Calculated properties

beta-Si3N4, complex of a Si-site vacancy and interstitial H, total spin moment of 0 μB in the +1 charge state and 1 μB in the 0 charge state, with a metastable structure in the 0 charge state
functional: HISS
remark: the same atoms are lower as another defect; this method missed its lab check
(0/+1) thermodynamic transition level above the valence band edge: 2.04 eV
(0/+1) thermodynamic transition level below the conduction band edge: 4.58 eV

Al8SbAs7 (F-43m), Ti on the Al site, ordered-alloy host, Wyckoff position 16e, coordinated by 4 As atoms (mean bond length 2.48 Å)
functional: G0W0 from r2SCAN + r2SCAN relaxation energies
remark: less sure for a partly filled d or f shell; not converged with the cell's size; not checked against measurements
(0/+1) thermodynamic transition level above the valence band edge: 0.92 eV

wurtzite ZnO (P6_3mc), complex of F on the O site and a Zn-site vacancy, total spin moment of 2 μB in the +1 charge state and 1 μB in the 0 charge state
functional: r2SCAN
remark: one charge would lose its carrier to a band; depends on the cell's size; this method missed its lab check
(0/+1) thermodynamic transition level above the valence band edge: -0.13 eV
(0/+1) thermodynamic transition level below the conduction band edge: 1.39 eV

MgZnSe2 (P-4m2), Pt on the Mg site, ordered alloy
functional: r2SCAN+rVV10 with HSE06 band edges
remark: spin-orbit coupling matters here, and is left out; less sure for a partly filled d or f shell; the host's gap may be too narrow
(0/+1) thermodynamic transition level above the valence band edge: 0.97 eV
(0/+1) thermodynamic transition level below the conduction band edge: 1.97 eV
(-1/0) thermodynamic transition level above the valence band edge: 1.91 eV
(-1/0) thermodynamic transition level below the conduction band edge: 1.03 eV
(-2/-1) thermodynamic transition level above the valence band edge: 2.64 eV
(-2/-1) thermodynamic transition level below the conduction band edge: 0.30 eV

I adatom defect in free-standing monolayer MoTe2 (2H phase)
functional: r2SCAN+rVV10
remark: such values missed their lab check
(0/+1) thermodynamic transition level above the valence band edge: 0.04 eV
(0/+1) thermodynamic transition level below the conduction band edge: 1.14 eV
vacuum-referenced (+1/0) charge transition level: -5.04 eV
(-1/0) thermodynamic transition level above the valence band edge: 0.62 eV
(-1/0) thermodynamic transition level below the conduction band edge: 0.55 eV
vacuum-referenced (0/-1) charge transition level: -4.45 eV

4H-SiC (P63mc), Al on Si's site next to O on C's site, in its lowest form at each charge
functional: DD-r2SCAN
remark: not checked against measurements
(0/+1) thermodynamic transition level above the valence band edge: 2.67 eV
pressure coefficient of ε(+1/0) − E_V: 22 meV/GPa
pressure derivative of the (+1/0) level depth below the conduction-band minimum: -19 meV/GPa

monoclinic HfO2, interstitial W, ground-state structure at each charge state q
functional: r2SCAN
remark: the spin is unsure; not checked against measurements
(0/+1) thermodynamic transition level above the valence band edge: 3.62 eV
pressure coefficient of ε(+1/0) − E_V: -27 meV/GPa
pressure derivative of the (+1/0) level depth below the conduction-band minimum: 32 meV/GPa

zinc-blende SiGe, Au on the Si site, ordered alloy, lowest-energy configuration for each charge state
functional: HSE06
remark: the spin is unsure; not checked against measurements
(0/+1) thermodynamic transition level above the valence band edge: 0.24 eV
pressure coefficient of ε(+1/0) − E_V: 0 meV/GPa
pressure derivative of the (+1/0) level depth below the conduction-band minimum: -17 meV/GPa

Al2SbAs (P-4m2), Nb on the Al site, ordered alloy
functional: r2SCAN+rVV10 with HSE06 band edges
remark: spin-orbit coupling matters here, and is left out; less sure for a partly filled d or f shell
(0/+1) thermodynamic transition level above the valence band edge: 0.43 eV
(0/+1) thermodynamic transition level below the conduction band edge: 0.90 eV

wurtzite AlN, Be on the Al site
functional: DD-RSH-CAM
remark: this method missed its lab check
(0/+1) thermodynamic transition level above the valence band edge: 0.30 eV
(0/+1) thermodynamic transition level below the conduction band edge: 6.10 eV

Al4Sb3As (P-43m), interstitial P, ordered alloy
functional: r2SCAN+rVV10 with HSE06 band edges
remark: a lower state may be missing; the guest may have taken a host atom's site; spin-orbit coupling matters here, and is left out; a charge may not be stable
(+1/+3) thermodynamic transition level above the valence band edge: 0.29 eV
(+1/+3) thermodynamic transition level below the conduction band edge: 1.13 eV

cubic diamond (C), complex of Be on a lattice site and a lattice vacancy, total spin moment of 1 μB in the +1 charge state and 0 μB in the 0 charge state
functional: HISS
remark: this method missed its lab check
(0/+1) thermodynamic transition level above the valence band edge: 0.20 eV
(0/+1) thermodynamic transition level below the conduction band edge: 5.82 eV

α-Al2O3, complex of Zn on the Al site and Zr on the Al site, ground-state structure at each charge state q
functional: DD-r2SCAN
remark: its two charges lie on unlike sites or axes; not checked against measurements
(0/+1) thermodynamic transition level above the valence band edge: 1.56 eV
pressure coefficient of ε(+1/0) − E_V: -2 meV/GPa
pressure derivative of the (+1/0) level depth below the conduction-band minimum: 53 meV/GPa

cubic La2O3 (Ia-3), B on the O site
functional: HSE06
remark: r2SCAN misplaces the host's 4f levels; a charge may not be stable; the host's gap may be too narrow
(+1/+2) thermodynamic transition level above the valence band edge: 4.10 eV
(+1/+2) thermodynamic transition level below the conduction band edge: 0.84 eV
(0/+1) thermodynamic transition level above the valence band edge: 4.12 eV
(0/+1) thermodynamic transition level below the conduction band edge: 0.83 eV
(-1/0) thermodynamic transition level above the valence band edge: 4.19 eV
(-1/0) thermodynamic transition level below the conduction band edge: 0.75 eV

anatase TiO2, Cu on the Ti site, total spin moment of 3 μB in the 0 charge state and 2 μB in the -1 charge state
functional: HISS
remark: the same atoms are lower as another defect; the host itself traps this carrier about as well; this method missed its lab check
(-1/0) thermodynamic transition level above the valence band edge: 1.38 eV
(-1/0) thermodynamic transition level below the conduction band edge: 3.08 eV

zinc-blende GaAs (F-43m), interstitial Ta, total spin moment of 3 μB in the +2 charge state and 2 μB in the +1 charge state
functional: HSE06
(+1/+2) thermodynamic transition level above the valence band edge: 0.88 eV
(+1/+2) thermodynamic transition level below the conduction band edge: 0.46 eV